Calculated properties

A C atom (bonded to 1 C at 1.26 Å and 2 Si at 1.89 to 1.90 Å; bonded to the added C; 6.0 Å into the 4H-SiC from the interface at the Si face (0001) of 4H-SiC) at interstitial C (charge +2; 6.8 Å into the 4H-SiC from the interface at the Si face (0001) of 4H-SiC) in a stack of SiO₂ on the (0001) and (000-1) surfaces of 4H-SiC was studied in HSE06 (remark: one small model of the interface), where its C IAO charge (ground state) equals -0.30 e.